- orthorhombic Cr3Ti in Immm, No. 71: HSE06 hybrid DFT formation energy 0.82 eV per atom
- trigonal NaGeO6I in P312, No. 149: SevenNet-0 (machine-learned potential) Hill-averaged shear modulus G_H 29.30 GPa, aggregate Young's modulus Y (VRH) 75.85 GPa, second-order elastic constant C11 186.0 GPa, second-order elastic constant C12 85.63 GPa, second-order elastic constant C13 21.09 GPa, second-order elastic constant C33 54.82 GPa